Simulation summary

compound; space group; case; functional; remark; isotropic ³¹P hyperfine coupling a [MHz]; axial ³¹P hyperfine coupling b (A∥ = a + 2b) [MHz]
ZrSiO4; I41/amd; N on O's site next to P on Si's site, charge -1, spin 1/2, about C1 symmetry, nucleus: P with 3 O at 1.55 to 1.57 Å and 1 N at 1.56 Å, part of the defect, 3.68 Å from the atom with the most spin; PBEsol on HSE06 geometries; "this charge is never the stable one; the isotropic part lacks core polarization; in a test radical the isotropic part was over 25% off the all-electron value"; 3.15; 2.41
InP (indium phosphide); -; S on the P site neighboring O on the P site, charge +1, spin 1/2, about Cs symmetry, nucleus: P with 4 In at 2.55 to 2.58 Å, 2.58 Å from the atom with the most spin, mean of 2 alike; r2SCAN on HSE06 geometries; "this charge is never the stable one; the isotropic part lacks core polarization"; 118; 14.1
zinc-blende GaP; F-43m; vacancy of P next to interstitial H, charge +1, spin 1/2, about Cs symmetry, nucleus: P with 4 Ga at 2.35 to 2.38 Å, 2.37 Å from the atom with the most spin, mean of 2 alike; PBEsol on HSE06 geometries; "this charge is never the stable one; the isotropic part lacks core polarization; in a test radical the isotropic part was over 25% off the all-electron value"; 33.7; 6.49